Calculated properties

La2Ti2O7 [Cmc21], As substituting for O (site 5 of 7), 7.14% As by vdW-DF (remark: doubtful) -> total magnetization of the cell 0.500 μ_B, largest local spin magnetic moment μ_spin 0.259 μ_B
β-trisilicon tetranitride, B on the Si site (BSi), 1/12 substitution by PBE+D3 (remark: doubtful: the moment doesn't fit the electron count, so bands are partly filled on this k-mesh) -> total magnetization of the cell 0.778 μ_B, largest local spin magnetic moment μ_spin 0.160 μ_B